DFT results

Crystal & Space group & Case & Method & Remark & Result \\
\hline
ZrSc$_7$As$_4$ & I$\bar{4}$2m & - & SOGGA & - & cell volume per atom 19.2 A^3/atom \\
scandium monotelluride & P6$_3$/mmc & at 1.5 GPa & PET-OMat-S (machine-learned potential) & - & wavenumber of the lowest-lying optical phonon at the Brillouin zone centre (negative if imaginary) 74.69 cm-1 \\
TaW$_3$Mo$_4$ & Pmmm & on the lattice of TaV3Mo4 & HISS & doubtful & DOS within ~0.2 eV of E$_F$ 0.389 states/eV per atom \\
Ga$_8$PAs$_6$Sb & R3m & - & r2SCAN meta-GGA & - & D$_{calc}$ 5.199 g/cc; average distance from each atom to its closest neighbor 2.447 Å; unit-cell edge length a 4.030 Å; unit-cell parameter c 79.03 Å; ⟨d$_{NN}$⟩ (Ga site, 4-fold coordination) 2.469 Å \\